DFT results

Crystal & Symmetry & Case & Method & Remark & Average bond length change upon relaxation from the ideal cut [%] & Maximum transverse internuclear separation d$_{max}$ in the wire [Å] \\
\hline
Ta$_2$N & P$\bar{3}$m1 & free-standing [2$\bar{1}$$\bar{1}$0] NW (diameter 0.81 nm), modeled as a periodic Ta$_8$N$_4$ cell of 12 atoms & r²SCAN & magnetic here, unlike the bulk, perhaps spuriously & -2.2 & 7.0 \\
OsAl & Pm$\bar{3}$m & free-standing [111] NW (diameter 0.81 nm), modeled as a periodic Al$_{10}$Os$_{10}$ cell of 20 atoms & r²SCAN & partly reconstructed from the ideal cut; magnetic here, unlike the bulk, perhaps spuriously & 0.2 & 7.4 \\